[r2SCAN meta-GGA] stannite ZnCu2SiTe4: volume = 26.6 Å³/atom